Calculated properties

1. RbAuF6 (R-3): r2SCAN (remark: doubtful) mean electron effective mass 5.07 electron masses
2. Nb9AsO25 (P4/n), +3% uniaxial strain along [110]: HSE06 (remark: doubtful) mean electron effective mass 1.14 electron masses
3. double perovskite barium zinc tungstate: AM05 mean electron effective mass 1.43 electron masses
4. SnSi5N8 (F-43m): PBEsol mean electron effective mass 0.47 electron masses
5. Rb3SiTe3 (C2/m): PBEsol mean electron effective mass 0.52 electron masses
6. SrCu3Si4O12 (Im-3): vdW-DF2 (remark: doubtful) mean electron effective mass 8.82 electron masses
7. AuAsO2 (C2/m): r2SCAN mean electron effective mass 0.41 electron masses
8. SrPdP2O6 (R3): PBEsol mean electron effective mass 0.65 electron masses
9. cubic perovskite potassium manganese chloride, ε_biax = -3% in the (111) plane, all other strains zero: r2SCAN+rVV10 (remark: doubtful) mean electron effective mass 4.83 electron masses
10. La2ScAlO6 (P-6m2): r2SCAN mean electron effective mass 0.59 electron masses
11. Mg2PbCl6 (P-31m), ε_biax = +3% in the (0001) plane, all other strains zero: PBEsol (remark: doubtful) mean electron effective mass 0.85 electron masses
12. F (R-3m): r2SCAN+D3(BJ) (remark: doubtful: two programs disagree under rVV10) mean electron effective mass 1.71 electron masses
13. Pb2LiCuS2F2 (P-4m2), under biaxial strain of -3.6% in the (001) plane: HSE06 mean electron effective mass 0.32 electron masses
14. Zn2GeSn3O6 (Cm): HLE16 mean electron effective mass 0.69 electron masses
15. C6H2Cl2O4 (P21/c), +2% biaxial strain in the (001) plane: r2SCAN mean electron effective mass 4.32 electron masses
16. Sr3Ga3Ge2TaO14 (P321), +3% biaxial strain in the (0001) plane, other dimensions held: r2SCAN mean electron effective mass 0.42 electron masses
17. Pb3SnTe4 (C2/m): r2SCAN (remark: doubtful) mean electron effective mass 0.15 electron masses
18. SnGe3Se2Te2 (R3m): rev-vdW-DF2 mean electron effective mass 0.39 electron masses
19. Na2AgTlF6 (R3), under 2.5 GPa pressure: HSE06 mean electron effective mass 0.60 electron masses
20. Cd3Zn3S2Se4 (Cm): r2SCAN mean electron effective mass 0.13 electron masses
21. BaHfSb2O8 (C2/m), -1.5% biaxial strain in the (001) plane: LMBJ mean electron effective mass 0.69 electron masses
22. CsYHgSe3 (Cmcm): vdW-DF-C09 mean electron effective mass 0.22 electron masses
23. C16F8I2 (P2_1/c), under 2 GPa pressure: rVV10 (remark: doubtful) mean electron effective mass 2.40 electron masses
24. Ag2LaYS4 (I-4m2): MVS mean electron effective mass 0.31 electron masses